Computed values

α-cristobalite SiO2(101) with 4.9 single silanols per nm², reaction O-H* + SiH3(NMe2) → O-SiH3* + HNMe2 (first ligand exchange), 1.63 nm² cell | HSE06-D3(BJ)//r2SCAN+rVV10 with a CCSD(T) cluster correction (remark: not checked against measurements) | adsorption energy before reaction (negative if bound) -0.73 eV | reaction energy (from the separated reactants to the separated products) -0.71 eV | reaction energy (from the separated reactants to the adsorbed products, before desorption) -1.44 eV | desorption energy of the gaseous product 0.72 eV
clean Ge(001)-(2×1) surface, reaction SiH3Cl(g) → SiH3* + Cl* (dissociative adsorption; the two halves go to facing atoms of two dimer rows) at whichever two nearby dimer atoms give the lowest path (bare Ge and bare Ge), A = 2.56 nm² per surface cell | HSE06-D3(BJ)//r2SCAN+rVV10 (remark: not checked against measurements) | adsorption energy before reaction (negative if bound) -0.57 eV | reaction energy (from the separated reactants to the product) -1.24 eV | reaction energy (from the separated reactants to the product, at the best site found) -1.60 eV
otherwise H-covered 4H-SiC(000-1) with bilayer steps, reaction B(CH3)3(g) → B(CH3)2* + CH3* (dissociative adsorption) at two neighbouring atoms of a step's edge (bare Si and bare Si), 2.62 nm² cell | r2SCAN+rVV10 (remark: not checked against measurements; a structure isn't fully relaxed; its electronic state is in doubt) | adsorption energy before reaction (negative if bound) -1.05 eV | reaction energy (from the separated reactants to the product) -2.43 eV
H-Si(111) surface with each top Si atom singly terminated, etch step (*Si)GeH3 + H2O(g) → *SiH + GeH3(OH)(g) (H2O breaking the last Ge-Si back bond), simulation cell of 1.15 nm² | HSE06-D3(BJ)//r2SCAN+rVV10 with a ωB97M-V cluster correction (remark: not checked against measurements) | adsorption energy before reaction (negative if bound) -0.11 eV | reaction energy (from the separated reactants to the separated products) 0.41 eV | reaction energy (from the separated reactants to the adsorbed products, before desorption) 0.17 eV | desorption energy of the gaseous product 0.24 eV
otherwise H-terminated Si(001)-(2×1), reaction SiH4(g) → SiH3* + H* (dissociative adsorption; SiH3 goes to the Ge atom and H to the Si atom) at the two atoms of one dimer (bare Si and bare Ge), A = 2.36 nm² per surface cell | ωB97M-V//r2SCAN+rVV10 (remark: not checked against measurements) | adsorption energy before reaction (negative if bound) -0.43 eV | reaction energy (from the separated reactants to the product) -2.23 eV
O(2×2)/Ru(0001) (θ = 0.25 ML, hcp hollow), reaction N2H4 → NHNH2* + H* (dissociative adsorption), A = 1.01 nm² per surface cell | RPBE//r2SCAN+rVV10 (remark: not checked against measurements) | adsorption energy before reaction (negative if bound) -0.85 eV | reaction energy (from the separated reactants to the product) -0.30 eV | reaction energy (from the separated reactants to the product, at the best site found) -0.93 eV
(0001) surface of In0.25Ga0.75N, hydrogen-terminated away from the reaction site, reaction NH3(g) + CH3* → NH2* + CH4(g) (exchange with a surface group; the molecule's H atom bonds to the surface group's C atom, and the rest of the molecule stays on the surface) at a surface Ga atom, θ_H = 0.75 ML, neighbouring Ga site occupied by H, cell area 1.11 nm² | ωB97M-V//r2SCAN+rVV10 (remark: not checked against measurements; one random arrangement of the alloy) | adsorption energy before reaction (negative if bound) -1.80 eV | reaction energy (from the separated reactants to the separated products) -0.37 eV | reaction energy (from the separated reactants to the adsorbed products, before desorption) -0.71 eV | desorption energy of the gaseous product 0.34 eV
clean m-HfO2(-111), ligand transfer O* + BF3 → O-BF2* + F*, which hands F to a top Hf atom (originally bonded to 6 O), surface area of 1.31 nm² per cell | HSE06-D3(BJ)//r2SCAN+rVV10 (remark: not checked against measurements) | adsorption energy before reaction (negative if bound) -2.43 eV | reaction energy (from the separated reactants to the product) -2.03 eV
TiO2 (rutile, P4₂/mnm, clean (110) surface), etch step PF3(g) → F (on 1 Ti) + PF2 (on 1 O and 1 Ti) (PF3 breaking its P-F bond), surface area of 1.15 nm² per cell | rev-vdW-DF2//r2SCAN+rVV10 (remark: not checked against measurements; sensitive to the slab's thickness) | adsorption energy before reaction (negative if bound) -0.48 eV | reaction energy (from the separated reactants to the product) -1.46 eV
fluorinated α-Al2O3(0001), θ(F) = 15.3 nm⁻², ligand transfer F* + HI → I* + HF, which hands I to a top Al atom (originally bonded to 3 O and 3 F), surface area of 1.37 nm² per cell | rev-vdW-DF2//r2SCAN+rVV10 (remark: not checked against measurements) | adsorption energy before reaction (negative if bound) -0.14 eV | reaction energy (from the separated reactants to the separated products) 1.84 eV | reaction energy (from the separated reactants to the adsorbed products, before desorption) 1.74 eV | desorption energy of the gaseous product 0.11 eV
amorphous Si3N4 with 4.3 NH2 and 4.3 NH per nm², etch step (*N)2Si(OH)2 + H2O(g) → (*N)Si(OH)3 + *NH (H2O breaking the Si-N back bond; once the site has reacted with 1 H2O), at the Si that starts bonded to O at 1.63, O at 1.66, N at 1.75 and N at 1.79 Å, whose 1.75 Å bond breaks, 1.16 nm² cell | r2SCAN+rVV10 (remark: not checked against measurements; one patch of a glass that a learned potential made; one site of one small amorphous model; the surface is metastable, as it has a lower form) | adsorption energy before reaction (negative if bound) -0.61 eV | reaction energy (from the separated reactants to the product, at the best site found) -1.30 eV
amorphous InGaZnO4 with 6.9 OH/nm², reaction O-AlEt2* + H2O → O-AlEt(OH)* + C2H6 (co-reactant's ligand exchange; following O-H* + AlEt3 → O-AlEt2* + C2H6; the grafted Al is bonded to one O and one OH of the surface), A = 1.16 nm² per surface cell | HSE06-D3(BJ)//r2SCAN+rVV10 (remark: not checked against measurements; one patch of a glass that a learned potential made; the reference surface relaxed to a lower form) | adsorption energy before reaction (negative if bound) -0.70 eV | reaction energy (from the separated reactants to the separated products) -0.62 eV | reaction energy (from the separated reactants to the separated products, at the best site found) -1.70 eV | reaction energy (from the separated reactants to the adsorbed products, before desorption) -0.83 eV | desorption energy of the gaseous product 0.21 eV